{"formula": "amorphous indium-zinc oxide (1:5 In:Zn)", "case": "Zn atom (bonded to 4 O; 3.93 Å from the defect) at an O vacancy (charge +2; the missing O was bonded to 2 In and 2 Zn; nearest metals Zn at 2.0 Å, In at 2.4 Å, Zn at 2.6 Å, In at 2.9 Å and Zn at 3.3 Å)", "xc": "r²SCAN", "remark": "such values missed their lab check; a learned potential made the glass", "⁶⁷Zn quadrupolar coupling constant C_Q [MHz]": -17.3, "quadrupolar asymmetry": 0.78}
{"formula": "CHOH adsorbed on Ir(111) with a precoverage of 7.8 CO nm⁻²", "case": "1.03 nm² cell", "xc": "rev-vdW-DF2", "remark": "the layer rearranges into a higher form than its reference, and a lower one may exist", "adsorbate net charge from Bader charge analysis [e]": 0.15, "adsorption-induced work function change [eV]": -0.18, "wavenumber of the stiffest harmonic adsorbate mode [1/cm]": 3285}
{"formula": "aqueous cleavage of the Sn-O bond of Sn(CH3)2(OH)-OSn(OH)2CH3 (a cluster model of a tin-oxo resist) by acid hydrolysis with H3O⁺", "case": "3 further explicit waters, etchant at 1 mol/L, hydrolysis", "xc": "LC-ωPBE-D3(BJ)/SMD//B3LYP-D4", "remark": "this method missed its lab check; the change with temperature is unreliable; rough, as its top isn't a saddle; the metal has fewer neighbors than in many solids, so may react far more easily than its film; the metal may hold too few waters; ωB97M-V's barriers on metals are below measured ones; forms with a further bridge, which can be much lower, were left out", "log10 of the pseudo-first-order Eyring rate constant per bond in s⁻¹ at 80 °C and 1 mol/L etchant": 8.0, "log10 of the pseudo-first-order Eyring rate constant per bond in s⁻¹ at 160 °C and 1 mol/L etchant": 9.1}
{"formula": "adsorbate-free Ge(100) with buckled Ge-Ge dimers in a p(2×2) arrangement", "case": "C atom (bonded to H and 2 C, and to Ge of the surface) of intact adsorbed pyrrole, coverage 0.78 per nm²", "xc": "PBEsol ΔSCF on r2SCAN+rVV10 geometries", "C 1s binding energy (referenced to the vacuum level of the adsorbate-free surface, calibrated to one measured line) [eV]": 289.82}
{"formula": "amorphous gallium-zinc oxide (2:1 Ga:Zn)", "case": "H atom (neighbours Ga at 1.62 Å (which has 3 O), Ga at 1.75 Å (4 O); nearest O at 2.53 and 2.58 Å) at an O vacancy with one H 3.6 Å away (charge 0; as H on metal; the missing O was bonded to 2 Ga and 1 Zn; the metals nearest to the vacant site are Ga at 1.6 Å, Ga at 1.8 Å, Zn at 2.1 Å, Ga at 3.2 Å and Ga at 3.3 Å)", "xc": "LAK on r2SCAN geometries", "remark": "not checked against measurements; a learned potential made the glass; this form is never the stable one in HSE06", "isotropic hyperfine coupling a_iso(¹H) [MHz]": 1.1, "¹H hyperfine coupling tensor principal component (smallest in magnitude) [MHz]": 0.2, "principal value of A(¹H) with the second-largest magnitude [MHz]": 0.6, "principal value of A(¹H) with the largest magnitude [MHz]": 2.6}
{"formula": "Sr-Mo co-doped m-HfO2 (P21/c), 6.25 cat% Sr and 6.25 cat% Mo", "case": "stress-free, one quasi-random Hf28Sr2Mo2O64 cell", "xc": "HSE06 on r2SCAN+rVV10 geometries", "remark": "not checked against measurements", "total energy difference with respect to the polar Pca2_1 polymorph [meV per formula unit]": -43.6}
{"formula": "silanol-terminated SiO2 (α-cristobalite, (101) face) with 4.9 single ≡Si–OH sites per nm²", "case": "C atom (in a molecule with no bond to the surface; bonded to 3 H and N; one of 3 alike) of intact adsorbed AlH3(NMe3), coverage 0.61 per nm²", "xc": "HSE06 ΔSCF on r2SCAN+rVV10 geometries", "remark": "its lab check passed, but had no case like this", "C 1s binding energy (referenced to the vacuum level of the adsorbate-free surface, calibrated to one measured line) [eV]": 292.13}
{"formula": "diamond cubic Si", "case": "Se–Sb complex (Se(Si)–Sb(Si)), charge 0, spin 1/2, about C3v symmetry, nucleus: Si with 4 Si at 2.36 Å, 4.46 Å from the atom with the most spin, mean of 3 alike", "xc": "PBEsol on HSE06 geometries", "remark": "probably depends on the cell's size; the isotropic part lacks core polarization", "isotropic HFCC of ²⁹Si [MHz]": -17.9, "anisotropic HF interaction constant b for ²⁹Si (defined by A∥ = a + 2b) [MHz]": 0.07}
{"formula": "alpha-GaN", "case": "vacancy–Cd complex (V(Ga)–Cd(Ga)), net spin 0 μB at charge 0 and 1 μB at charge -1, in a metastable form at charge -1", "xc": "HISS + one-dimensional multiphonon theory with HSE06 coupling", "remark": "the same atoms are lower as another defect; a lower electronic state was found; depends on where the coupling is taken; such values missed their lab check badly, and real capture can be far faster", "electron capture cross-section σ_n at 300 K via direct multiphonon emission, defect charge q = 0 before capture [cm²]": 1.9e-17}
{"formula": "amorphous HfO2 between Ti3AlC(001) electrodes", "case": "Al atom (bonded to 8 Ti at 2.69 to 3.12 Å, 1 Hf at 2.79 Å and 1 La at 3.18 Å; bonded to the added La; in the electrode's outer plane) at La on Hf's site (2.7 Å into the amorphous HfO2 from the electrode's outer plane) in a stack", "xc": "PBEsol ΔSCF on r2SCAN geometries", "remark": "atoms' shifts narrowly missed their lab check; one small model of the interface; the stack's own moments are left out; the frozen core made Al's shifts 12% off in test molecules", "ΔBE (Al 2p, same atom, with defect minus without) [eV]": -0.05, "initial-state part of the defect-induced Al 2p BE shift (same atom, with vs. without the defect) [eV]": 0.00, "core-hole screening contribution to the Al 2p shift with respect to the same atom in the absence of the defect [eV]": -0.05}
{"formula": "GaInO4Zn", "sg": "No. 160", "case": "Er-for-Zn substitution (Er(Zn)), ordered model, charge +1, no free-carrier scattering, 1e20 defects/cm³", "xc": "PBEsol (partly with r2SCAN force constants) + T-matrix and Boltzmann transport", "remark": "the same calculation in r2SCAN missed its lab check on dopants that give free carriers; the defect's scattering is probably a little low; the real, disordered material conducts heat much less well", "κ_ph(300 K) along c [W m⁻¹ K⁻¹]": 13.0}
{"formula": "reaction Al(iPr-amd)Cl* → Al(iPr-amd)* + Cl* on Al-terminated NiAl(100)", "case": "iPr-amd: N,N'-diisopropylacetamidinate", "xc": "RPBE//rev-vdW-DF2", "barrier height from the adsorbed reactant to the transition state [eV]": 0.70}